Computed values

Compound, System, Functional, Remark, ¹⁷O quadrupole coupling constant (C_Q) [MHz]
amorphous 1:4:1 indium-gallium-zinc oxide, "O atom (bonded to 1 In, 1 Ga and 1 Zn; 2.77 Å from the defect) at an O vacancy holding one H (charge -1; as H on metal; the missing O was bonded to 2 Ga and 1 Zn; nearest metals Zn at 1.6 Å, Ga at 1.7 Å, Ga at 1.9 Å, Ga at 3.2 Å and Ga at 3.2 Å)", HSE06 on r2SCAN geometries, "such values missed their lab check; a learned potential made the glass; metals trap two of the electrons, and in HSE06 such forms are almost never as stable as charge +1", 5.95